| Crystal | Space group | Functional | Remark | Result |
|---|---|---|---|---|
| Ca2Mg3Zn4 | C2/m | r²SCAN | - | avg. Bader charge (Ca) 1.29 e; avg. Bader charge (Mg) 1.23 e; avg. Bader charge (Zn) -1.57 e |
| Sc2AuZn2 | Cm | r²SCAN | - | avg. Bader charge (Sc) 1.56 e; avg. Bader charge (Au) -1.91 e; avg. Bader charge (Zn) -0.61 e |
| tetragonal ScHfFeRu | P4mm, No. 99 | r²SCAN | - | abs(m_spin) on Sc (SOC) 0.26 Bohr magnetons; abs(m_spin) on Hf (SOC) 0.23 Bohr magnetons; abs(m_spin) on Fe (SOC) 2.11 Bohr magnetons |
| monoclinic TlSrFe₂Cl₈ | C2/m, No. 12 | r2SCAN+U+rVV10 | - | Fermi-level DOS projected onto Tl 6s orbitals (per eV per Tl atom) 0.016; Fermi-level DOS projected onto Tl 6p orbitals (per eV per Tl atom) 0.030; Fermi-level DOS projected onto Sr 4d orbitals (per eV per Sr atom) 0.049; Fermi-level DOS projected onto Fe 3d orbitals (per eV per Fe atom) 3.36; Fermi-level DOS projected onto Cl 3p orbitals (per eV per Cl atom) 0.19 |
| hexagonal Ba₄SrInAl₅ | P6̄m2, No. 187 | r²SCAN | - | density of electronic states at ε_F 0.75 per eV per atom |
| Ba2Pd2Si | Fdd2 | r²SCAN | - | 450 nm reflectance 42 %; 550 nm reflectance 47 %; 633 nm reflectance 57 %; 650 nm reflectance 57 % |
| trigonal TlTbCdCl₆ | P3̄1c, No. 163 | r2SCAN+rVV10 | 4f levels left out | calculated smallest direct gap 3.99 eV; calculated band gap including spin-orbit coupling 3.95 eV; calculated minimum direct band gap with spin-orbit coupling 3.95 eV |
| tetragonal MgIn₂CrF₆ | I4/mmm, No. 139 | r2SCAN+U | - | DOS effective mass m_d* of the conduction band 0.35 m₀; effective conduction band density of states (300 K) 5.1e+18 per cm³; energy separation to the next conduction band of the same spin 1.29 eV; energy distance to the bottom of the conduction band of opposite spin 0.45 eV; hole effective mass m_p* 10 m₀; DOS effective mass m*_DOS (holes) 9.5 m₀ |
| monoclinic LiBa₂GaS₄ | P2₁/m, No. 11 | r2SCAN+rVV10 | - | K/G 2.00; speed of longitudinal sound waves 4.43 km/s; shear sound velocity 2.43 km/s; mean acoustic wave velocity 2.70 km/s; Debye temperature (Θ_D) 276 K; minimum lattice thermal conductivity 0.61 W/mK |
| Ti6RhPt5 | C2/m | r²SCAN | - | density of electronic states at ε_F 0.61 per eV per atom |
| monoclinic CaLaCrWO₆ | Pc, No. 7 | r2SCAN+U | - | distance to the convex hull 74 meV per atom; density 7.06 g/cm³ |
| monoclinic Tl₃BiNp₂S₆ | C2/m, No. 12 | r2SCAN+rVV10 | - | m_h* (3° from a) 2.3 m₀ |
| Li4Hf3S8 | R-3m | r²SCAN | - | calculated band gap 1.6 eV |
| monoclinic Ca₈PdAg₂ | Cm, No. 8 | r²SCAN | - | density of electronic states at ε_F 0.70 per eV per atom |
| orthorhombic KLa₂CuS₄ | Cmcm, No. 63 | HSE | - | calculated band gap 2.0 eV |
| triclinic C₆H₂O₂N₂Cl₂ | P1̄, No. 2 | r2SCAN+rVV10 | - | average Bader volume per C atom 9.2 Å3; average Bader volume per H atom 6.2 Å3; average Bader volume per O atom 14.4 Å3; average Bader volume per N atom 11.5 Å3; average Bader volume per Cl atom 28.4 Å3 |
| monoclinic Sr₂AcNpN₄ | P2/m, No. 10 | r²SCAN | - | avg. Bader charge (Sr) 1.43 e; avg. Bader charge (Ac) 1.94 e; avg. Bader charge (Np) 2.18 e; avg. Bader charge (N) -1.75 e |
| Sr3Pt2P3 | Cmcm | r²SCAN | - | d_NN(P–P) 2.28 Å; nearest-neighbour Pt–P distance 2.41 Å; nearest-neighbour Sr–P distance 3.05 Å |
| Sr3PdGa3 | C2/m | r²SCAN | - | calculated band gap 0.0 eV |
| monoclinic Y₂Ta₂C₃ | C2/m, No. 12 | r²SCAN | - | real part of the dielectric function at 633 nm 2.4; ε_2 at 633 nm 15 |
| tetragonal Sc₆MgIn | P4/mmm, No. 123 | r²SCAN | - | avg. Bader charge (Sc) 0.50 e; avg. Bader charge (Mg) -0.54 e; avg. Bader charge (In) -2.47 e |
| monoclinic Hf₃Te₄ | C2/m, No. 12 | r2SCAN+rVV10 | - | Fermi-level density of states g(E_F) in the presence of SOC 0.42 per eV per atom |
| monoclinic CuPdTe₂ | C2/m, No. 12 | r²SCAN | - | Cu 3d electron count per atom (filled states) 9.7; normalized first moment of the occupied Cu 3d projected density of states about E_F -2.97 eV; Pd 4d electron count per atom (filled states) 9.3; normalized first moment of the occupied Pd 4d projected density of states about E_F -3.11 eV; Te 5s electron count per atom (filled states) 1.9; normalized first moment of the occupied Te 5s projected density of states about E_F -11.62 eV |
| trigonal Mn₂PtO₆ | P321, No. 150 | HSE | - | calculated smallest direct gap 1.75 eV; calculated band gap including spin-orbit coupling 1.68 eV |